First-principles data

DFT (PBEsol) predicts that the (100) face of VGa3 (I4/mmm) (d_slab = 3.7 Å) has an E_vac − EF of 4.5 eV.

DFT (r2SCAN) gives MgCd4Zn2Te7 (Imm2) a lattice parameter a of 4.522 Å, a lattice parameter b of 4.526 Å and a lattice parameter c of 45.21 Å.

DFT (PBEsol) predicts that the (10-10) face of HfAu2Al (P6_3/mmc) (d_slab = 3.8 Å) has an E_vac − EF of 4.2 eV.

DFT (r2SCAN) predicts that FeCo4Pt (P6/mmm) has an average volume per atom of 12 A^3/atom.

r2SCAN+SOC gives In substituting for Ga (8-fold site) in MgNi4Ga3 (R-3m) (1 in 12) a density of states within about 0.4 eV of the Fermi energy of 0.474 states/eV per atom.

DFT (PBEsol) gives the V_Bi^0 defect (site 1 of 2) in Ba8Bi5Se (I-4) (28-atom supercell, elemental reference states) a formation energy of 1.3 eV.

hybrid DFT (HSE06) gives BaTiAsPO8 (P3) a median of the optical transition energies of 10.90 eV.

DFT (PBEsol) predicts that the (11-20) face of SrRu2O6 (P-31m) (d_slab = 7.9 Å) has a γ_surf of 0.9 J/m^2.

hybrid DFT (HSE06) gives the Se_S^0 defect in Sr3SSe2 (Immm) (calculated in a cell of 30 atoms) a calculated maximum gap around the Fermi energy of 3.190 eV and a calculated energy separation between the highest filled and lowest empty states of 3.190 eV.

r2SCAN+D3(BJ) gives the Se_Te defect (site 5 of 7) in Bi2Sb4S2Te7 (P3m1) (site fraction 1/21) (remark: doubtful: the cells may differ in a second way, such as a distortion that only some of them made, so their differences needn't come from the stated change) a substitution energy E_sub of -0.4 eV.

r2SCAN+D4 predicts that the (11-20) face of RbK4CuSb2 (R-3m) (d_slab = 11.8 Å) has an EA of 1.9 eV.

r2SCAN+rVV10 predicts that Co substituting for Ca in cubic CaSiO3 perovskite (Pm-3m) (1 in 7) has a net spin magnetisation per cell of 3 Bohr magnetons and a largest local spin magnetic moment μ_spin of 2.739 Bohr magnetons.

DFT (r2SCAN) gives the Y_Sc^0 defect (site 2 of 3) in YSc5S6 (C2/m) (36-atom supercell, elemental reference states) a formation energy of -0.2 eV.

hybrid DFT (HSE06) gives the (110) face of Fe5O8 (C2/m) (d_slab = 14.3 Å) (remark: doubtful: the run may have ended in a false, metastable or unconverged electronic or spin state) an E_vac − EF of 5.9 eV.

SCAN gives A15 Nb3Ir a density of states within about 0.4 eV of the Fermi energy of 0.670 states/eV per atom.

DFT-LDA predicts that the V_Al^0 defect (site 1 of 2) in Co2NiCuAl4 (Amm2) (32-atom supercell, elemental reference states) (remark: doubtful: it includes the strain energy of another functional's geometry) has a formation energy of 1.8 eV.